DFT results

Formula; Symmetry; Theory; Voigt–Reuss–Hill shear modulus [GPa]; Polycrystalline Young's modulus (Hill) [GPa]
orthorhombic SnGe2N4; Imma, orthorhombic; PET-MAD-S 1.6 (machine-learned potential); 143.4; 351.1